| Crystal | Space group | System | Functional | Remark | Result |
|---|---|---|---|---|---|
| Sc2GaAlN4 | I-4 | +2.4% biaxial strain in the (001) plane, other dimensions held | DFT-r2SCAN | - | energy relative to the unstrained cell 15.57 meV/atom; mean in-plane stress, positive in tension 8.112 GPa |
| Ba4As2HBr | R-3m | (0001) in-plane biaxial strain of +3% | SevenNet-0 (machine-learned potential) | - | energy relative to the unstrained cell 9.468 meV/atom; mean in-plane stress, positive in tension 1.424 GPa |
| Au4Ag2ZnCd | I4/mmm | +2% strain applied along the [110] axis | PET-MAD-S 1.6 (machine-learned potential) | - | energy relative to the unstrained cell 0.712 meV/atom; uniaxial stress, positive in tension 0.583 GPa |
| hexagonal Mn3Ge | - | (11-20) in-plane biaxial strain of +2.4% | PET-OMat-S (machine-learned potential) | - | energy relative to the unstrained cell 2.938 meV/atom; mean in-plane stress, positive in tension 2.104 GPa |
| PNO | Cc | (001) in-plane biaxial strain of -1.5% | DFT-PBEsol | - | energy relative to the unstrained cell 1.663 meV/atom; mean in-plane stress, positive in tension -1.092 GPa |
| FeNiP | P-62m | [11-20], [0001] shear strain component = +1.8% | DFT-HSE06 | doubtful | energy relative to the unstrained cell 0.737 meV/atom; shear stress 1.084 GPa |
| ZnBeSe2 | I-42d | [110], [001] shear strain component = +1.5% | CHGNet 0.3.0 (machine-learned potential) | - | energy relative to the unstrained cell 0.312 meV/atom; shear stress 0.351 GPa |
| calcite-type GaBO3 | R-3c | -1.6% uniaxial strain along [0001] | PET-MAD-S 1.6 (machine-learned potential) | - | energy relative to the unstrained cell 1.712 meV/atom; uniaxial stress, positive in tension -4.032 GPa |